First-principles data

When Ge substituting for Sn in Pd5SnP in P4/mmm (1 in 4) is calculated with DFT-LDA, the DOS near E_F (about ±0.4 eV) is 0.413 states/eV per atom. When trigonal Sn₄TaS₆Se₄ in P3m1 is calculated with r2SCAN meta-GGA, the DOS near E_F (about ±0.4 eV) is 0.169 states/eV per atom. When tetragonal Al₂Pd₂La in P4/nmm is calculated with DFT (PBEsol), the DOS near E_F (about ±0.4 eV) is 0.733 states/eV per atom. We ran BLYP on Co2NiAgAl4 in C2/m and found that its DOS near E_F (about ±0.4 eV) is 0.470 states/eV per atom. We ran DFT (PBEsol) on Pd_Ni in orthorhombic NiFeCoO₄ in Imma (1 of 4 replaced) (remark: doubtful) and found that its DOS near E_F (about ±0.4 eV) is 0.461 states/eV per atom, its spin polarisation in the vicinity of the Fermi level is -43.40 %, its total magnetization of the cell is 15.54 Bohr magnetons and its largest local magnetic moment (spin contribution) is 3.259 Bohr magnetons. When trigonal Al₂TiSr₃O₉ in P3̄m1 is calculated with r2SCAN meta-GGA (remark: doubtful: the average over energy may be far from the value at the Fermi level itself, and can even change the other way), the DOS near E_F (about ±0.4 eV) is 0.537 states/eV per atom. When Sb_Te (next to 2 Ti and 1 Zr) in monoclinic TiZrSe₃Te in Pm (1 of 4 replaced) is calculated with TM, the DOS near E_F (about ±0.4 eV) is 0.355 states/eV per atom. When neutral Bᵢ in monoclinic In₂Ag₂AuPd₂ in C2/m (28 atoms per supercell) is calculated with DFT (PBEsol), the DOS near E_F (about ±0.4 eV) is 0.297 states/eV per atom.